DFT results

We ran DFT-HSE06 on wurtzite GaN with Mg on 37.5% of the cation sites and W on 12.5% of the cation sites (stress-free, one quasi-random Ga24Mg18W6N48 cell) (remark: not checked against measurements) and found that its lattice parameter a is 3.305 Å and its lattice constant c is 5.211 Å. We ran r2SCAN-D4/SMD//B3LYP-D4 with no outer waters on the aqueous equilibrium [MoO2(C3H3O4)(OH)(H2O)] + C3H4O4 ⇌ [MoO2(C3H3O4)2(H2O)] + H2O (ligand, in any protonation state: malonate) (remark: not checked against measurements, and ωB97M-V/SMD's mean absolute error on binding constants is 8.1 log units) and found that its log K at 25 °C is -1.7. We ran DFT-HSE06 on the point defect Ir_Ga in InGaZnO4 in P2/m (cation-ordered supercell, global-minimum configuration found per charge state) (remark: the supercell may bias an open shell's anisotropy; not checked against measurements) and found that its formation energy change ΔE_form of the defect in charge state 0 for a -1.5% hydrostatic change in cell volume is 95 meV, its formation energy change ΔE_form of the defect in charge state 0 for a +1.5% hydrostatic change in cell volume is -92 meV, its ΔE_form (-2% biaxial strain, (001) plane, q = 0) is 192 meV, its ΔE_form (+2% biaxial strain, (001) plane, q = 0) is -139 meV, its formation energy change ΔE_form of the defect in charge state 0 (uniaxial stress ∥ [100], -1% strain) is -3 meV and its formation energy change ΔE_form of the defect in charge state 0 (uniaxial stress ∥ [100], +1% strain) is -8 meV. We ran LAK on interstitial C in a stack of amorphous Al2O3 between Mo(110) electrodes with 6.2 more O per nm² (in the outermost electrode plane at interface 1, 8.9×10¹³ cm⁻²) (remark: one site in one model) and found that its Bader charge on C is -1.58 e. We ran DFT-HSE06 on adsorbed Pt atom (Pt_ad) on free-standing monolayer 1T-SnS2 (remark: a hybrid suits the metal reservoir poorly; not checked against measurements) and found that its formation energy of the neutral defect relative to bulk fcc Pt is 0.68 eV. When the reaction [C5H7O2]* + Ru(EtCp)(dmpd) → dmpd* + [C5H7O2]Ru(EtCp) (Ru(EtCp)(dmpd) = (2,4-dimethylpentadienyl)(ethylcyclopentadienyl)ruthenium) at a full inhibitor layer of acetylacetone (enol) (bound by Hacac + NH2* → C5H7O2* + NH3; 3.4 per nm²) on amorphous Si3N4 film surface with NH2 and NH site densities of 4.3 and 4.3 nm⁻², respectively (1.16 nm² surface unit cell, gas-phase pressure of 10 Pa) is calculated with transition-state theory on optB88-vdW//r2SCAN+rVV10 (remark: not checked against measurements; a structure isn't fully relaxed; from a constrained structure, not a true saddle; its edge-sharing tetrahedra may be unusually reactive; one patch of a glass that a learned potential made; the slab has a lower form; with estimated vibrations), the common logarithm of the forward reaction rate coefficient (per second, from the adsorbed state) at 250 °C is -63.6. We ran PBEsol on HSE06 geometries on an O vacancy (charge 0; 0.2 Å into the amorphous SiO2 from the interface; nearest its centre are Si at 1.3 Å, Si at 1.4 Å and O at 2.3 Å) in a stack of SiO2-covered Si(001) (model #2) (remark: atoms' shifts narrowly missed their lab check; one small model of the interface) and found that its initial-state Si 2p binding energy shift due to the defect, for a single atom 1.3 Å from the defect centre is 0.14 eV, its initial-state Si 2p binding energy shift due to the defect, for a single atom 1.4 Å from the defect centre is -0.35 eV, its initial-state O 1s binding energy shift due to the defect, for a single atom 2.3 Å from the defect centre is 0.14 eV, its initial-state O 1s binding energy shift due to the defect, for a single atom 2.4 Å from the defect centre is 0.07 eV, its initial-state O 1s binding energy shift due to the defect, for a single atom 2.5 Å from the defect centre is 0.09 eV and its change in Si 2p binding energy on introducing the defect (initial-state model, single atom, lower in value of 2 kinds of site 3.3 Å from the defect centre) is 0.11 eV. We ran DFT-r2SCAN on an O atom (bonded to 2 In and 1 Ga; to 2 In, 1 Ga and 1 Zn without the defect; 1.73 Å from the defect) at interstitial H (charge +1; as a hydroxyl; nearest metals Zn at 2.5 Å, Ga at 2.5 Å, In at 2.6 Å, Ga at 2.7 Å and In at 2.8 Å) in amorphous In-Ga-Zn oxide (In:Ga:Zn = 2:1:1) (remark: not checked against measurements; a learned potential made the glass; without the cell's charged background, about 0.2 eV higher per unit of positive charge; with the core hole its sign may differ) and found that its initial-state O 1s core-level shift (CLS) from the mean O binding energy in the defect-free film is -0.07 eV and its initial-state oxygen 1s core-electron binding energy minus that of the same atom without the defect is -0.27 eV. We ran HSE06 (relaxed in HSE06) on interstitial O in amorphous In-Ga-Zn oxide (In:Ga:Zn = 1:3:6) (at a site where it rests at charge 0 as a peroxide ion, with O bonded to Zn at 1.97 Å, In at 2.19 Å, and O bonded to Ga at 1.86 Å, Zn at 2.13 Å, Zn at 2.23 Å) (remark: a learned potential made the glass; not checked against measurements, and a related check on crystals missed; one site in one model) and found that its (-2/0) CTL above the VBM is 1.45 eV. When the point defect Ga_Ti in TiAl3 in I4/mmm (rich limits from the elemental reference phases or the onset of spontaneous vacancy formation, neglecting secondary compound phases) is calculated with PBEsol on r2SCAN geometries (remark: not checked against measurements), the heat of solution of bulk gallium at the Ti-rich limit is 2.34 eV and the heat of solution of bulk gallium at the Al-rich limit is 0.72 eV. When Mg on Ga's site in wurtzite GaN in P63mc (charge -1) is calculated with DFT-r2SCAN, the off-center displacement of Mg is 0.01 Å. We ran HSE06 on r2SCAN geometries on an In atom (bonded to 5 O; to 6 O without the defect; 2.57 Å from the defect) at an O vacancy (charge +2; the missing O was bonded to 4 In; nearest metals In at 2.2 Å, In at 2.5 Å, In at 2.6 Å, In at 2.6 Å and Zn at 2.9 Å) in amorphous In-Zn-O with In:Zn = 1:3 (remark: such values missed their lab check, which had only other elements; a learned potential made the glass) and found that its nuclear quadrupole interaction constant C_Q(¹¹⁵In) is 385 MHz. We ran r2SCAN+rVV10 on a 3-atom Ir cluster on TiN(111), with a full layer of O in the places of the next N, and H on one O in three (lowest in energy among the heaped or upright isomers) (remark: an idealized termination) and found that its shortest Ir-Ir distance in the cluster is 2.35 Å, its closest contact with a surface O atom is 2.04 Å, its net Bader charge of the cluster is 0.16 e, its total Hirshfeld spin moment of the cluster is 5.1 μ_B and its E_adh (vs. isolated cluster at its as-adsorbed geometry, positive if bound) is 3.32 eV. We ran r2SCAN+rVV10 on a gain peak (mostly the Si-H stretch of SiH3 bonded to Si) in the infrared difference spectrum (after less before, reacting groups only, field normal to the surface, 20 cm-1 line width) of the step SiH4(g) → SiH3* + H* (at the two atoms of one dimer (bare Si and bare Si)) on clean Si0.5Ge0.5(001)-2×1 (lateral cell size 2.5 nm²) (remark: the product may have lower forms) and found that its harm. freq. is 2204 cm^-1. When a freestanding (110) thin film (t = 0.63 nm) of RuAl in Pm-3m (d = 3 ML, current parallel to [1-10], T = 300 K) is calculated with DFT-r2SCAN (remark: not checked against measurements), the width-normalized ballistic conductance at ΔEF = -0.2 eV is 7.05 G₀/nm, the width-normalized ballistic conductance at ΔEF = -0.1 eV is 6.74 G₀/nm, the width-normalized ballistic conductance at ΔEF = +0.1 eV is 7.27 G₀/nm and the width-normalized ballistic conductance at ΔEF = +0.2 eV is 6.94 G₀/nm. When the reaction MoOI3* → MoI3* + O* on Si-terminated Mo3Si(110) is calculated with optB88-vdW//rev-vdW-DF2 (remark: this method puts whole depositions too far uphill), the ΔE_rxn (species adsorbed separately) is -0.13 eV. When the gas-phase dissociative electron attachment e⁻ + HfMe(NMe2)2 → HfMe(NMe2) + NMe2⁻ is calculated with ωB97M-V//ωB97X-D3(BJ) (remark: not checked against measurements; the spin-orbit correction may lower a closed shell slightly too much), the thermodynamic energy threshold E_thr at 0 K is 3.31 eV. When the etch step (*O)2SiCl2 + HF(g) → (*O)SiCl2F + *OH (HF breaking the Si-O back bond) on SiO2(0001) (α-quartz, 9.7 geminal SiOH/nm²) (periodic slab with a lateral area of 1.44 nm²) is calculated with r2SCAN+rVV10 (remark: not checked against measurements), the reactant adsorption energy (negative if bound) is -0.50 eV, the reaction energy from separated reactants to product is -0.01 eV and the E(product) − E(separated reactants) at the best site found is -0.58 eV. When Mg-doped polar orthorhombic Hf0.5Zr0.5O2 (Pca2₁) with Mg on 3.12% of cation sites and charge-compensating vacancies on 1.56% of O sites ((111) layer under equibiaxial strain of -3%, one Zr16Hf15MgO63 special quasi-random cell, domain-wall-free polarization reversal through the tetragonal phase) is calculated with DFT-PBEsol (remark: not checked against measurements; the tetragonal structure is no minimum here, so the path may pass by others), the ferroelectric switching barrier is 28.2 meV per formula unit, the energy difference between the reversed and initial states at fixed dopant positions is 14.2 meV per formula unit and the spontaneous polarization Ps (half the switched charge along c) is 53.6 μC/cm2. We ran r2SCAN+rVV10 on polar Pca2₁ Hf0.5Zr0.5O2 with cation-site Al and anion-site F fractions of 12.5% and 6.25% respectively (0 GPa, Hf14Zr14Al4O60F4 quasirandom supercell, single configuration) (remark: a more distorted form of the stress-free polar phase is lower) and found that its volume/cation is 33.22 Å³ and its mean displacement of the anions along the polar axis from the cubic fluorite positions is 0.196 Å. When the reaction Si-O + HF → Si-F + H-O of one molecule with one Si-O bond in organosilicate glass (SiCOH) with one methyl group to three Si (modelled as Si30C10O55H30) (at one 1.62 Å bond picked as typical, with the attacked Si bonded to 4 O, and the leaving O to 2 Si at an angle of 132° to the bond) is calculated with rev-vdW-DF2 on r2SCAN+rVV10 geometries (remark: barely checked against measurements; the glass is a bond-switching model; probably about 0.2 eV too low, to judge by coupled cluster on molecules; the highest of 2 saddles), the E(TS) − E(free molecule) − E(empty glass) is 1.03 eV and the activation energy relative to the molecule's lowest-energy state next to the bond is 1.44 eV. We ran LAK on r2SCAN geometries on an O atom (bonded to 4 In; 3.39 Å from the defect) (the lower in coupling of 2 such) at an O vacancy (charge 0; the missing O was bonded to 3 In; nearest metals In at 1.7 Å, In at 2.1 Å, In at 2.1 Å, In at 3.1 Å and In at 3.6 Å) in amorphous 10:1:1 indium-gallium-zinc oxide (remark: such values missed their lab check; a learned potential made the glass) and found that its ¹⁷O C_Q is -2.43 MHz. We ran HSE06 on r2SCAN+rVV10 geometries on Pbcn-phase HfO2:W (W on 6.25% of cation sites) with compensating cation vacancies on 3.12% of cation sites (0 GPa, Hf29W2O64 quasirandom supercell, single configuration) (remark: not checked against measurements) and found that its energy relative to the polar orthorhombic Pca2_1 phase is -13.1 meV per formula unit. When a shorted capacitor of wurtzite Al0.67Sc0.33N (0001) between Ir-ended IrAl(001) electrodes (8 cation planes thick, ordered alloy with zigzag chains of the rarer cation, CsCl-type IrAl strained to fit the film, abrupt single-domain model) is calculated with r2SCAN+rVV10 (remark: not checked against measurements), the mean out-of-plane polar cation–anion off-centring in the bulk material is 0.50 Å.